crystal; case; theory; remark; ¹⁷O quadrupole coupling constant (C_Q) [MHz]; asymmetry parameter η of the electric field gradient tensor
glassy InGaZnO4; "O atom (bonded to 1 In and 3 Zn; 3.43 Å from the defect) at an O vacancy (charge 0; the missing O was bonded to 3 In and 1 Zn; nearest metals Zn at 1.6 Å, In at 1.6 Å, In at 2.3 Å, In at 2.5 Å and Ga at 3.6 Å)"; r²SCAN; "such values missed their lab check; a learned potential made the glass"; 3.33; 0.84